First-principles data

r2SCAN+rVV10 predicts that the reaction P=O + NH3 → P(NH2)-OH of one molecule with one P=O bond in borophosphosilicate glass with three B and two P to 14 Si (modelled as Si28B6P4O75) (at one 1.46 Å bond picked for a low product, with the attacked P bonded to 4 O, and the double bond's O to 1 P, in the product) (remark: the glass is a bond-switching model; other bonds change too) has a net Bader charge of the phosphorus atom under attack of 3.73 e, a net Bader charge on the double-bond oxygen of -1.43 e, a Bader charge q of the N from the incoming molecule of -1.68 e and a partial charge (Bader) on the transferred H of 0.61 e.
r2SCAN+rVV10 predicts that the reaction P-O + H2 → P-H + H-O of one molecule with one P-O bond in phosphosilicate glass (PSG) with P:Si = 1:8 (Si$_{32}$P$_{4}$O$_{74}$ model) (transition-state structure at a typical bond of length 1.57 Å, where the P under attack has 4 O neighbors and the departing O has 1 P and 1 Si, at 153° to the bond) (remark: the glass is a bond-switching model; the highest of 2 saddles; the H passes by way of another atom; a higher saddle may lie on the way) has a net Bader charge of the phosphorus atom under attack of 3.70 e, a Bader charge on the leaving O atom of -1.60 e, a q$_{Bader}$(attacking H of the molecule) of -0.43 e and a partial charge (Bader) on the transferred H of 0.44 e.